DFT results

At the DFT-r2SCAN level, Sc2HfAs2Te in No. 194 shows a magnetic moment per atom of 0.00 μB/atom.
According to DFT-HSE06, BaSnTeS in No. 129 has a theoretical band gap of 0.98 eV.